First-principles data

Q: What does LC-ωPBE-D3(BJ)/SMD//B3LYP-D4 give for the aqueous cleavage of the Si-N bond of Si(OSi(OH)3)(OH)2-NHSiH3 (a cluster model of nitride with silica on it) by water (helped by NH3) (explicit solvation by 3 further H2O, 1 mol dm⁻³ etchant, by an associative mechanism) (remark: this method missed its lab check; the change with temperature is unreliable; ωB97M-V's Si-N barriers are far below those from measured etch rates)?
A: The log10(k_Eyring/s⁻¹) per bond at 80 °C with 1 mol/L etchant is 2.5.

Task: estimate the PBE0-D3(BJ)/SMD//B3LYP-D4 result for the aqueous cleavage of the Si-N bond of Si(NH2)2(OH)-NHSiH3 (a cluster model of silicon nitride) by H3PO4 (1 further explicit water, etchant at 1 mol/L, associative path) (remark: this method missed its lab check; the change with temperature is unreliable; probably overstates the barrier, as another protonated group would leave first; ωB97M-V's Si-N barriers are far below those from measured etch rates).
Answer: log10(k_Eyring/s⁻¹) per bond at 80 °C with 1 mol/L etchant 7.9 and log10(k_Eyring/s⁻¹) per bond at 160 °C with 1 mol/L etchant 8.7

Task: estimate the r2SCAN-D4/SMD//B3LYP-D4 result for the aqueous oxidation of the Ge-Ge bond of GeH(SiH3)2-GeH3 (a cluster model of SiGe) by peracetic acid (3 further explicit waters, etchant at 1 mol/L, one-step oxidation) (remark: this method missed its lab check; B3LYP-D4 and ωB97M-V disagree, so the saddle may be misplaced; ωB97M-V's barriers for Ge and SiGe are far above those from measured etch rates).
Answer: log10(k_Eyring/s⁻¹) per bond at 25 °C with 1 mol/L etchant -3.7

Q: What does PBE0-D3(BJ)/SMD//B3LYP-D4 give for the reaction of H₃O⁺(aq) with the low-k SiOCH model cluster Si(CH₃)₂(OH)-OH that hydrolyzes the Si–O bond (explicit solvation by 3 further H2O, 1 mol dm⁻³ etchant, by an associative mechanism) (remark: this method missed its lab check; the change with temperature is unreliable; probably too high, as the hydronium must stay beside the bond)?
A: The log10(k_Eyring/s⁻¹) per bond at 80 °C with 1 mol/L etchant is -0.3 and the log10(k_Eyring/s⁻¹) per bond at 160 °C with 1 mol/L etchant is 0.3.

Task: estimate the PBE0-D3(BJ)/SMD//B3LYP-D4 result for the cleavage by aqueous HCl of the Ta–N bond in a TaO(OH)₂-NHTaO(OH)₂ cluster modeling the oxidized surface of tantalum nitride (3 more waters included explicitly, 1 mol dm⁻³ etchant with its components already associated, metal first takes up the new ligand) (remark: this method missed its lab check; the change with temperature is unreliable; the metal has fewer neighbors than in many solids, so may react far more easily than its film; the metal may hold too few waters; ωB97M-V's barriers on metals are below measured ones; forms with a further bridge, which can be much lower, were left out).
Answer: log10 of the Eyring rate constant per bond (s⁻¹) at 80 °C and 1 M preassociated etchant 6.6

Q: What does ωB97M-V/C-PCM//B3LYP-D4 give for the Si-H bond of SiF₃-H cleaved by HF with H₃O⁺ in water (reactants plus 3 explicit H2O, preformed etchant complex conc. 1 M, associative mechanism) (remark: this method missed its lab check; the change with temperature is unreliable)?
A: The log10 of the Eyring rate constant per bond (s⁻¹) at 80 °C and 1 M preassociated etchant is -2.5.

Task: estimate the r2SCAN-D4/SMD//B3LYP-D4 result for cleavage of Hf–O in Hf(OH)₃–OY(OH)₂(H₂O) by HF₂⁻ (aq.), doped or mixed HfO₂ cluster model (extra explicit waters: 3, etchant: 1 M, path: new group binds to the metal first) (remark: this method missed its lab check; the change with temperature is unreliable; the metal has fewer neighbors than in many solids, so may react far more easily than its film; the metal may hold too few waters; ωB97M-V's barriers on metals are below measured ones; forms with a further bridge, which can be much lower, were left out).
Answer: log10(k_Eyring/s⁻¹) per bond at 80 °C with 1 mol/L etchant 3.2

Q: What does LC-ωPBE-D3(BJ)/SMD//B3LYP-D4 give for the aqueous cleavage of the Si-O bond of Si(OH)3-OB(OH)3⁻ (a cluster model of borosilicate glass) by two HF (reactants plus 3 explicit H2O, preformed etchant complex conc. 1 M, associative mechanism) (remark: this method missed its lab check; the change with temperature is unreliable)?
A: The log10 of the Eyring rate constant per bond (s⁻¹) at 80 °C and 1 M preassociated etchant is 3.6.

Task: estimate the PBE0-D3(BJ)/SMD//B3LYP-D4 result for aqueous-phase rupture of the Si-H bond of the Si model Si(SiH₃)₂(OH)-H by HF₂⁻ accompanied by NH₄⁺ (reactants plus 3 explicit H2O, preformed etchant complex conc. 1 M, associative mechanism) (remark: this method missed its lab check; the change with temperature is unreliable).
Answer: log10 of the Eyring rate constant per bond (s⁻¹) at 80 °C and 1 M preassociated etchant 2.2

Q: What does DLPNO-CCSD(T)/CBS//B3LYP-D4 plus ωB97M-V/SMD solvation give for the aqueous oxidation of the Si-Si bond of SiH3-SiH3 (a cluster model of silicon) by HO2⁻ (4 further explicit waters, etchant at 1 mol/L, multistep oxidation) (remark: this method missed its lab check; the change with temperature is unreliable)?
A: The log10(k_Eyring/s⁻¹) per bond at 80 °C with 1 mol/L etchant is 4.4.

Task: estimate the ωB97M-V/C-PCM//B3LYP-D4 result for the breaking of the Si-O bond in a cluster model of SiO₂, Si(OSiH₃)(OH)₂-OSiH₃, on reaction with F⁻ in the aqueous phase (1 explicit waters beyond the reactants, c(etchant) = 1 mol/L, associative) (remark: this method missed its lab check; the change with temperature is unreliable; with so few waters the barrier may be far off).
Answer: log10(k_Eyring/s⁻¹) per bond at 80 °C with 1 mol/L etchant 5.7

Task: estimate the r2SCAN-D4/SMD//B3LYP-D4 result for the Sc–O scission reaction between H₃PO₄ and a water-solvated scandium silicate cluster (Sc(OH)₂(H₂O)-OSi(OH)₃) (extra explicit waters: 3, etchant: 1 M, path: new group binds to the metal first) (remark: this method missed its lab check; the change with temperature is unreliable; the metal has fewer neighbors than in many solids, so may react far more easily than its film; the metal may hold too few waters; ωB97M-V's barriers on metals are below measured ones; forms with a further bridge, which can be much lower, were left out).
Answer: log10(k_Eyring/s⁻¹) per bond at 80 °C with 1 mol/L etchant 5.9 and log10(k_Eyring/s⁻¹) per bond at 160 °C with 1 mol/L etchant 7.1